Task: estimate the r2SCAN+rVV10 result for one Cs atom on free-standing monolayer h-BN with a six-atom hole (one ring) whose 6 rim atoms each carry one H (at the saddle point for penetration through the sheet).
Answer: minimum Cs–N separation 3.03 Å and E_def of the sheet 2.15 eV